| formula | symmetry | functional | result |
|---|---|---|---|
| Cu3TeSe2 | Imm2, orthorhombic | DFT-r2SCAN | net magnetic moment μ 0.00 μB/atom |
| Ti4Ta2C5 | C2/m, monoclinic | DFT-r2SCAN | modulus of rigidity 170 GPa; elastic modulus (E) 410 GPa |